Simulation summary

formula	symmetry	functional	result
triclinic CaLa9Cr5Ti5O30	P1	r2SCAN+U	electron effective mass me* at 8° from a 12 m0; electron effective mass at 8° from the b axis 22 m0
monoclinic Cs3HoEr2Te6	C2/m	r2SCAN+rVV10	electron effective mass along the b axis 0.39 m0; electron mass parallel to the a-axis 0.39 m0; me* (⊥ ab) 0.58 m0
orthorhombic Y2SiO4S	Pbcm	r²SCAN	electron effective mass along the b axis 0.43 m0; electron mass parallel to the a-axis 0.99 m0; electron effective mass along c 2.0 m0
trigonal SrNpVO6	P312	r²SCAN	electron effective mass in the ab plane 2.2 m0; electron effective mass along c 18 m0
CoMn5O12	C2/m	r2SCAN+U+rVV10	electron effective mass me* at 16° from a 1.9 m0; electron effective mass along the b axis 2.3 m0; me* at 16° from the ab-plane normal 4.6 m0
orthorhombic MoO3	Cmcm	r²SCAN	electron effective mass along c 0.28 m0; electron effective mass along the b axis 1.3 m0; electron mass parallel to the a-axis 1.3 m0
Rb3Mg2NpSe6	C2/m	r2SCAN+rVV10	electron mass parallel to the a-axis 1.7 m0; electron effective mass along the b axis 6.0 m0
monoclinic Mg2CdSe3	Cc	r2SCAN+rVV10	effective electron mass at 33° to the a* axis 0.20 m0; electron effective mass along the b axis 0.20 m0; effective electron mass at 33° to the c direction 0.20 m0
rhombohedral NbHS2	R3m	r2SCAN+rVV10	electron effective mass in the ab plane 0.79 m0; electron effective mass along c 0.77 m0
orthorhombic Sr2CuNpS5	Cmc21	r²SCAN	electron mass parallel to the a-axis 3.0 m0; electron effective mass along the b axis 12 m0
orthorhombic CaAu2SnSe4	I222	r2SCAN+rVV10	electron mass parallel to the a-axis 0.31 m0; electron effective mass along the b axis 0.38 m0; electron effective mass along c 1.4 m0
monoclinic BaGaSbS4	P21/m	r2SCAN+rVV10	electron effective mass along the b axis 0.71 m0; me* (2° from [101]) 1.0 m0; me* (9° from [10−1]) 6.5 m0
orthorhombic Ag2SiTe2Se	Cmc21	r2SCAN+rVV10	electron effective mass along c 0.090 m0; electron mass parallel to the a-axis 0.21 m0; electron effective mass along the b axis 0.24 m0
trigonal Li2CeAgBi2	P-3m1	r²SCAN	electron effective mass in the ab plane 0.42 m0; electron effective mass along c 0.62 m0
orthorhombic LiBa2UTe5	Cmc21	r2SCAN+rVV10	electron mass parallel to the a-axis 2.3 m0; electron effective mass along c 2.8 m0; electron effective mass along the b axis 10 m0
K3La2HoTe6	C2/m	r2SCAN+rVV10	me* at 2° from the ab-plane normal 0.70 m0; effective electron mass m*e (⊥ to that direction) 0.52 m0
Ca3Pm2UN6	C2/m	r²SCAN	me* at 7° from the ab-plane normal 2.6 m0; electron effective mass along the b axis 3.1 m0; electron effective mass me* at 7° from a 4.6 m0
monoclinic NaCr(SO4)2	C2/m	r2SCAN+U	electron effective mass along the b axis 4.7 m0; electron effective mass me* at 3° from a 49 m0
trigonal BaNbAsO6	P312	r²SCAN	electron effective mass in the ab plane 0.60 m0; electron effective mass along c 2.9 m0
monoclinic Rb2SrCd2Te4	C2/m	r2SCAN+rVV10	electron effective mass along the b axis 0.19 m0; me* (27° from [101]) 0.36 m0; me* (12° from [10−1]) 0.69 m0
orthorhombic Cs2MnTe2	Ibam	r2SCAN+rVV10	electron effective mass along c 0.73 m0; electron effective mass along the b axis 1.4 m0; electron mass parallel to the a-axis 1.8 m0
monoclinic KAm2NbO6	C2/m	r²SCAN	electron mass parallel to the a-axis 4.6 m0; electron effective mass along the b axis 10 m0
FrH4I3	C2/m	r2SCAN+rVV10	me* (20° from [101]) 0.32 m0; electron effective mass along the b axis 2.5 m0
trigonal KLiSeF6	P312	r²SCAN	electron effective mass in the ab plane 1.7 m0; electron effective mass along c 2.7 m0